Simulation summary

When the (010) face of orthorhombic In₈CuAu (space group C222) (12.2 Å thick film) is calculated with PBE, the mean NN distance is 2.791 Å, the extent of the slab's atomic coordinates along the surface normal is 9.135 Å and the smallest interatomic separation is 2.762 Å. We ran PBEsol on the (010) face of orthorhombic Nb₂AsP (space group Imm2) (3.4 Å thick film) and found that its mean NN distance is 2.430 Å, its extent of the slab's atomic coordinates along the surface normal is 4.789 Å and its smallest interatomic separation is 2.394 Å. When the (110) face of InSb-I (6.9 Å thick film) is calculated with r2SCAN, the mean NN distance is 2.835 Å, the extent of the slab's atomic coordinates along the surface normal is 5.181 Å and the smallest interatomic separation is 2.823 Å. When the (100) surface of CuSn4AuBi4 (space group C2) (13.2 Å film) is calculated with PBE, the mean NN distance is 2.825 Å, the extent of the slab's atomic coordinates along the surface normal is 12.36 Å and the smallest interatomic separation is 2.719 Å. When the (11-20) face of hexagonal ZrHf (space group P-6m2) (9.5 Å thick film) is calculated with PBEsol, the mean NN distance is 3.008 Å, the extent of the slab's atomic coordinates along the surface normal is 7.689 Å and the smallest interatomic separation is 2.972 Å. When the (100) face of baddeleyite TiO₂ (4.7 Å thick film) is calculated with PBEsol, the mean NN distance is 1.835 Å, the extent of the slab's atomic coordinates along the surface normal is 3.920 Å and the smallest interatomic separation is 1.762 Å. We ran PBE on the (010) face of orthorhombic Sc₂BiN₃ (space group Immm) (7.2 Å thick film) and found that its mean NN distance is 2.283 Å, its extent of the slab's atomic coordinates along the surface normal is 4.884 Å and its smallest interatomic separation is 2.224 Å. When the (11-20) face of trigonal AlGaInN₃ (space group P3m1) (8.1 Å thick film) is calculated with PBEsol, the mean NN distance is 1.911 Å, the extent of the slab's atomic coordinates along the surface normal is 7.068 Å and the smallest interatomic separation is 1.808 Å.